First-principles data

Q: What does B2GP-PLYP-D3(BJ)//ωB97X-D3(BJ) give for the gas-phase ion-pair formation e⁻ + ZnEt(nPr) → ZnEt⁻ + nPr⁺ (rearranged) + e⁻ (remark: not checked against measurements)?
A: The 0 K thermochemical limit for the reaction is 9.25 eV.

Q: What does r2SCAN + Boltzmann transport with a constant mean free path give for Zr3In (Pm-3m) (r2SCAN structure) (remark: not checked against measurements)?
A: The transverse orbital magnetoresistance Δρ/ρ at Bλ = 100 T nm (averaged over three axes) is 1.6 %, the transverse orbital magnetoresistance Δρ/ρ at Bλ = 1000 T nm (averaged over three axes) is 31 %, the three-axis-averaged longitudinal orbital magnetoresistance at Bλ = 100 T·nm is 0.79 % and the three-axis-averaged longitudinal orbital magnetoresistance at Bλ = 1000 T·nm is 11 %.

Task: estimate the r2SCAN+rVV10 result for 3-atom Ni cluster on clean W2N(001) in the tetragonal β-Mo2N structure type (most stable configuration found, no reaction with the surface) (remark: this method missed its lab check; rests on an intact structure that is metastable against reacting with the surface; the slab's magnetism may be an artefact; the surface is metastable, as it has a lower form).
Answer: binding energy per atom relative to isolated adatoms (positive = bound) 0.07 eV, ΔE for detaching one adatom to infinite separation on the surface 0.55 eV, E/atom above the bulk metal 0.29 eV and energy released per atom on forming the adsorbed cluster from free gas-phase atoms (positive if exothermic) 4.56 eV

Task: estimate the rev-vdW-DF2//r2SCAN+rVV10 result for the reaction Al* + 3 F* + 2 NH3(g) → Al vacancy + AlF3(NH3)2(g) at a top Al atom (originally bonded to 5 F) on alpha-AlF3 (01-12), 5-fold coordinated site (surface unit cell of 1.92 nm²) (remark: not checked against measurements).
Answer: energy change of the overall reaction per etched atom 2.21 eV

Task: estimate the PBEsol result for a perfect crystal of fcc Cu (mode I loading normal to (310) at 0 K, fixed cross-section, no shear, slip suppressed by the minimum cell size, tension positive).
Answer: tensile stress at 0% strain -0.2 GPa, tensile stress at 3% strain 6.1 GPa, tensile stress at 6% strain 11.1 GPa, tensile stress at 9% strain 14.9 GPa, tensile stress at 12% strain 17.7 GPa and tensile stress at 15% strain 19.9 GPa

Q: What does rev-vdW-DF2 give for solid Al(C4H11N)(Me)Cl2 (C4H11N has SMILES CC(C)(C)N) (molecules packed in space group P212121, Z(primitive) = 4)?
A: The Al-Cl bond length (avg.) is 2.188 Å, the Al-C bond length (avg.) is 1.951 Å, the Al-N bond length (avg.) is 1.988 Å, the shortest intermolecular chlorine–hydrogen contact distance is 2.57 Å, the shortest intermolecular H···H distance is 2.28 Å and the shortest intermolecular carbon–hydrogen contact distance is 2.91 Å.

Task: estimate the LAK result for antiperovskite Sc3InN (Pm-3m) (r2SCAN structure).
Answer: average carrier speed at the Fermi level 3.56 ×10⁵ m/s

Task: estimate the r2SCAN+rVV10 result for the reaction O-H* + SiMe3(NMe2) → O-SiMe3* + HNMe2 (first ligand exchange) on hydroxylated m-ZrO2(-111) with 4.5 bridging OH groups per nm² (surface cell area 1.33 nm²) (remark: not checked against measurements).
Answer: energy of adsorption before reaction, with negative values for bound states -0.88 eV, reaction energy from separated reactants to separated products -1.01 eV, reaction energy from separated reactants to adsorbed products, before desorption -1.48 eV and desorption energy of the gaseous product 0.47 eV

Task: estimate the HSE06 result for a Ga dangling bond (backed by three N) near the interface of SiO2 on the polar faces of GaN (0.7 Å into the GaN from interface 1, the Ga face, (0001), of GaN against SiO2, total charge 0, reaction: Ga-H + HF → Ga-F + H2) (remark: one path at one site in one model; the H2 is bound to the site; an end point may not be fully relaxed; more than one step, with one saddle converged; not checked against measurements).
Answer: saddle-point energy measured from the neutral passivated site and a gas-phase HF molecule at infinite separation 0.28 eV

Q: What does PBE0-D3(BJ)//ωB97X-D3(BJ) give for gaseous Ru(dmae) (name: (2-dimethylaminoethoxo)ruthenium) (remark: a ground state's spin is unsure)?
A: The Eel(quartet) − Eel(doublet) is 0.06 eV.

Q: What does r2SCAN+rVV10 give for dimethylbis(methylcyclopentadienyl)hafnium adsorbed on clean (111) facet of Pt (1.07 nm² surface unit cell) (remark: a lower, reacted state exists; its electronic state is in doubt)?
A: The adsorption-induced dipole moment per cell, positive if its positive end points away from the surface is 1.34 e Å, the change in work function upon adsorption is -2.29 eV, the zero-point energy correction to the adsorption energy is 0.09 eV and the harmonic-limit adsorption entropy at 250 °C, 1 bar is -229 J/(mol K).

Q: What does PBEsol give for the band of the Mo-Cl stretch of Cl bonded to Mo and Ru (one mode per cell) at the reacting site after the step MoOCl4 → MoOCl3* + Cl* on bare Ru(0001) (1.0 nm² cell) (remark: not checked against measurements; the product may have lower forms)?
A: The out-of-plane IR intensity per cell is 1.5 km/mol.

Q: What does ωB97X-D3(BJ) give for gaseous SiH3(vinyl)⁺ (doublet, cation of: vinylsilane)?
A: The shortest center-to-ligand Si-H distance is 1.471 Å, the maximum Si–H distance (central atom to ligand) is 1.482 Å, the centre-to-ligand Si–C distance is 1.943 Å, the θ_min(C–Si–H) is 98 deg, the maximum C–Si–H valence angle is 107 deg and the H-Si-H bond angle (min.) is 114 deg.

Q: What does r²SCAN give for an O atom (bonded to 2 Ga and 2 Zn at 1.91 to 2.19 Å) in non-crystalline InGaZnO4 formed by cooling at 3 kelvin per picosecond (defect-free quenched configuration #3) (remark: such values missed their lab check; a learned potential made the glass)?
A: The electric quadrupole coupling constant C_Q of the O-17 nucleus is -3.24 MHz and the η (EFG) is 0.51.

Task: estimate the r²SCAN result for a vacancy–vacancy defect pair (V_Si–V_Si) in diamond cubic silicon (N↑ − N↓ equivalent to 0 μB at q = 0 and 1 μB at q = -1) (remark: may be a broken-symmetry spin state; the spin is unsure; such values missed their lab check).
Answer: photoluminescence linewidth at 0 K for recombination of a conduction-band electron with the defect in charge state 0 0.09 eV and 0 K emission peak width (FWHM) for capture of a VBM hole by the -1 charge state 0.09 eV

Q: What does r2SCAN+rVV10//rev-vdW-DF2 give for the surface reaction MoO2Br2_ads → MoO2Br_ads + Br_ads on Mo(110) with 3.6 × 10¹⁴ cm⁻² of preadsorbed Br (1.12 nm² surface supercell) (remark: the same calculation in rev-vdW-DF2 missed its lab check on clean surfaces' barriers; the saddle has no imaginary mode on a rigid slab; the layer rearranges into a higher form than its reference, and a lower one may exist)?
A: The Ea,app (from the gas-phase reactant) is -4.98 eV and the ΔEa,app (covered − clean), with gas-phase reference states is 0.77 eV.